Formula  Space group  System  Theory  Lowest optical phonon at the zone centre (negative if imaginary) [cm⁻¹]
Cd2HgSnTe4  P1  -  PET-OMat-S (machine-learned potential)  25.38
TaW6Ru  P4/mmm  -  PBEsol  101.1
C4H8N2O4  C2/m  -  rVV10  85.79
VRuNiSi3  Pmm2  -  MACE-MPA-0 (machine-learned potential)  111.1
Pt7Ni  Fm-3m  -  EAM (force field)  68.77
CS2  P42/mnm  at 1.5 GPa  r2SCAN+D3(BJ)  76.11
SrCaNI  R3m  -  PET-OMat-S (machine-learned potential)  65.31
In2AlGaS4  P1  -  PET-OMAD-S (machine-learned potential)  17.04
matlockite-type BaFBr  P4/nmm  -  PBEsol+D3  76.05
CsCaP  P4/nmm  -  MACE-MPA-0 (machine-learned potential)  54.79
Al4As3Sb  P-4m2  -  PET-OMAD-S (machine-learned potential)  63.15
SrScAgTe3  C2/m  -  PBEsol  12.58
RbCdInCl6  P312  -  optPBE-vdW  37.11
Y2ZrN3  P-3m1  -  MACE-MPA-0 (machine-learned potential)  113.1
Cr3Si  Fm-3m  -  PBEsol  186.8
In4GaBN6  P3  -  GFN1-xTB (tight binding)  83.69